Calculated properties

* ZrPd (Cmcm): revTPSS theoretical E<sub>g</sub> 0.00 eV
* hexagonal LaNbSi<sub>3</sub> (P6<sub>3</sub>/mmc): r2SCAN meta-GGA theoretical E<sub>g</sub> 0.00 eV
* monoclinic Mg<sub>2</sub>GaPN<sub>4</sub> (Pc): HSE06 hybrid DFT theoretical E<sub>g</sub> 4.83 eV
* Bi2In2Se5 (R3m): HSE06 hybrid DFT theoretical E<sub>g</sub> 0.77 eV
* orthorhombic perovskite CaZrO<sub>3</sub>: DD-r²SCANH with spin-orbit coupling theoretical E<sub>g</sub> 6.65 eV
* monoclinic Li<sub>2</sub>Zn<sub>3</sub>Ti<sub>6</sub>O<sub>16</sub> (P2<sub>1</sub>): HSE06 hybrid DFT theoretical E<sub>g</sub> 4.75 eV
* orthorhombic La<sub>3</sub>Ir<sub>2</sub>Zn<sub>3</sub> (Cmcm): r²SCAN+rVV10 theoretical E<sub>g</sub> 0.00 eV
* orthorhombic CuAsS<sub>2</sub> (Pnma): HSE06+D3 theoretical E<sub>g</sub> 1.43 eV
* LaSnF7 (P21/c): HSE06 hybrid DFT theoretical E<sub>g</sub> 7.83 eV
* antiperovskite Sc<sub>3</sub>AlC: r2SCAN meta-GGA theoretical E<sub>g</sub> 0.00 eV
* orthorhombic NbI<sub>4</sub> (Cmc2<sub>1</sub>): r²SCAN+rVV10 theoretical E<sub>g</sub> 0.57 eV
* hexagonal LiBaSb (P6<sub>3</sub>/mmc): HSE06 hybrid DFT theoretical E<sub>g</sub> 1.26 eV
* trigonal Mg<sub>2</sub>Al<sub>2</sub>Se<sub>4</sub>S (P3m1): an optimally tuned hybrid with spin-orbit coupling theoretical E<sub>g</sub> 2.79 eV
* antifluorite Mg<sub>2</sub>Ge: HSE06 hybrid DFT theoretical E<sub>g</sub> 0.52 eV [experiment: band gap = 0.55 eV (polycrystal, thermal gap, extrapolated to 0 K)]
* cubic RbAlO<sub>2</sub> (Fd-3m): G0W0 with spin-orbit coupling theoretical E<sub>g</sub> 6.57 eV
* triclinic Sr<sub>5</sub>Mo<sub>2</sub>N<sub>7</sub> (P-1): HSE06 hybrid DFT theoretical E<sub>g</sub> 2.12 eV
* hexagonal LuScO<sub>3</sub> (P6<sub>3</sub>cm): HSE06 hybrid DFT theoretical E<sub>g</sub> 4.71 eV
* orthorhombic SrCd<sub>3</sub>O<sub>4</sub> (Cmmm): r²SCAN0 theoretical E<sub>g</sub> 2.56 eV
* GaAl3P4 (P-43m): DD-RSH-CAM with spin-orbit coupling theoretical E<sub>g</sub> 2.44 eV
* HgIn4P4S (R3m): r2SCAN meta-GGA theoretical E<sub>g</sub> 0.75 eV
* hexagonal ScFeGe (P-62m): r2SCAN meta-GGA theoretical E<sub>g</sub> 0.00 eV
* orthorhombic BaSm<sub>2</sub>O<sub>4</sub> (Pnma): HSE06 hybrid DFT (remark: 4f levels left out) theoretical E<sub>g</sub> 4.62 eV
* tetragonal Ti<sub>2</sub>GeO<sub>6</sub> (P4<sub>2</sub>/mnm): HSE06 hybrid DFT theoretical E<sub>g</sub> 2.97 eV
* monoclinic Ac<sub>2</sub>Be<sub>2</sub>O<sub>5</sub> (C2/c): HSE06 hybrid DFT theoretical E<sub>g</sub> 5.88 eV